Computed values

compound  system  theory  remark  result
amorphous InGaZnO$_{4}$ generated with a cooling rate of 270 K/ps  O atom (neighbours Ga at 1.83 Å (which has 4 O), Ga at 1.93 Å (5 O), Ga at 2.08 Å (5 O)), non-defective cell, melt-quench realization 5  r2SCAN meta-GGA  not checked against measurements; a learned potential made the glass  initial-state chemical shift of the O 1s binding energy from its mean in the defect-free film 0.14 eV
amorphous In-Zn-O with In:Zn = 1:3  O atom (bonded to 1 In and 3 Zn; 2.57 Å from the defect) at interstitial H (charge -1; as H on metal; nearest metals Zn at 1.7 Å, Zn at 1.7 Å, Zn at 2.5 Å, Zn at 2.7 Å and Zn at 2.8 Å)  r2SCAN meta-GGA  not checked against measurements; a learned potential made the glass; usually not the lowest form at this charge; without the cell's charged background, about 0.2 eV higher per unit of positive charge; with the core hole its sign may differ  initial-state chemical shift of the O 1s binding energy from its mean in the defect-free film -0.15 eV; initial-state ΔBE(O 1s) vs. the same atom without the defect -0.17 eV
amorphous In-Ga-Zn oxide (In:Ga:Zn = 5:1:3)  O atom (bonded to 2 In, 1 Ga and 1 Zn; 2.96 Å from the defect) at an O vacancy (charge 0; the missing O was bonded to 1 Ga and 2 Zn; nearest metals Ga at 1.6 Å, Zn at 1.7 Å, Zn at 1.7 Å, Zn at 3.0 Å and Zn at 3.2 Å)  r2SCAN meta-GGA  not checked against measurements; a learned potential made the glass; with the core hole its sign may differ  initial-state chemical shift of the O 1s binding energy from its mean in the defect-free film 0.30 eV; initial-state ΔBE(O 1s) vs. the same atom without the defect -0.08 eV
amorphous In-Ga-O with In:Ga = 1:5  O atom (bonded to 3 In and 1 Ga; 2.87 Å from the defect) at an O vacancy (charge 0; the missing O was bonded to 2 In and 2 Ga; nearest metals In at 2.0 Å, In at 2.0 Å, Ga at 2.1 Å, Ga at 2.5 Å and Ga at 3.1 Å)  r2SCAN meta-GGA  not checked against measurements; a learned potential made the glass; with the core hole its sign may differ  initial-state chemical shift of the O 1s binding energy from its mean in the defect-free film -0.20 eV; initial-state ΔBE(O 1s) vs. the same atom without the defect -0.11 eV
amorphous In-Ga-Zn oxide (In:Ga:Zn = 2:3:1)  O atom (bonded to 2 In and 2 Ga; 3.67 Å from the defect) at interstitial H (charge -1; as a hydroxyl; nearest metals Ga at 2.5 Å, In at 2.5 Å, Ga at 2.6 Å, Ga at 3.0 Å and Ga at 3.0 Å)  r2SCAN meta-GGA  not checked against measurements; a learned potential made the glass; it may ionize in a larger cell; metals trap two of the electrons, and in HSE06 such forms are almost never as stable as charge +1; without the cell's charged background, about 0.2 eV higher per unit of positive charge; with the core hole its sign may differ  initial-state chemical shift of the O 1s binding energy from its mean in the defect-free film 1.01 eV; initial-state ΔBE(O 1s) vs. the same atom without the defect -0.21 eV